Simulation summary

## Fr2MgH4 (I4/mmm)
GGA-PBEsol results
Debye temperature ΘD from the average sound velocity: 186.5 K

## HfTiN2O (I4mm), biaxial ε∥ = -0.8%, (110) plane
r²SCAN results
average volume per atom: 15.5 Å³/atom

## CaPdRuSi2 (I-4m2)
MACE-MPA-0 (machine-learned potential) results
C44: 51.09 GPa
ν (Hill average): 0.301
longitudinal wave speed cL in a polycrystal: 5.443 km s⁻¹
polycrystalline shear wave velocity: 2.902 km s⁻¹
Debye temperature ΘD from the average sound velocity: 374.3 K

## Y4Si2N (I4/mmm)
r²SCAN results
D_calc: 4.464 g/cm3
average nearest-neighbour interatomic distance: 2.554 angstrom
cell length a: 4.561 angstrom
c-axis lattice parameter: 15.22 angstrom
average distance from the Si site to its 9 nearest neighbors: 3.152 angstrom

## Cs2HgClBr3 (Immm), biaxial ε∥ = -1%, (100) plane
r²SCAN results
static dielectric constant κ: 10.3

## PdNiSn4 (P4/mmm), at 4 GPa
GGA-PBEsol results
remark: without LO-TO splitting
maximum zone-center phonon frequency (no LO-TO splitting): 191 cm^-1

## TaInS2 (P-6m2)
LDA (VWN) results
near-Fermi-level density of states (DOS, window half-width ≈ 0.2 eV): 0.347 states/eV per atom
Fermi-surface average of vF: 5.017 10⁵ m/s

## K3InP2 (Ibam)
GGA-PBEsol results
remark: without LO-TO splitting
maximum zone-center phonon frequency (no LO-TO splitting): 270 cm^-1